free-standing (100) slab of nonpolar orthorhombic (Pbcn) HfO₂ with 6 cation layers, hkl for a 4.9 × 5.7 × 5.2 Å cell, ε_biax = -3%, bare by r2SCAN+rVV10 (remark: this method missed its lab check; it may have no barrier to the lower form; only metastable) -> cation interlayer relaxation Δd_1,2 vs. bulk (counted from the higher-E_vac surface) 7.3 %, cation interlayer relaxation Δd_2,3 vs. bulk (counted from the higher-E_vac surface) -0.7 %, cation interlayer relaxation Δd_3,4 vs. bulk (counted from the higher-E_vac surface) -0.3 %, cation interlayer relaxation Δd_4,5 vs. bulk (counted from the higher-E_vac surface) 3.7 %, cation interlayer relaxation Δd_5,6 vs. bulk (counted from the higher-E_vac surface) -12.6 %
free-standing α-PbO₂-type (Pbcn) GeO₂(001) slab with 6 cation layers, 2×1 slab with H₂O adsorbed on both sides, 5 per 46 Å² on each, indexed to a 4.3 × 5.3 × 4.8 Å cell by r2SCAN+rVV10 (remark: not checked against measurements) -> relative change in interlayer spacing from the bulk value for cation layers 1 and 2 (layer 1 at the surface, mean of the two faces) 1.3 %, relative change in interlayer spacing from the bulk value for cation layers 2 and 3 (layer 1 at the surface, mean of the two faces) -0.2 %, relative change in interlayer spacing from the bulk value for cation layers 3 and 4 (layer 1 at the surface, mean of the two faces) 0.1 %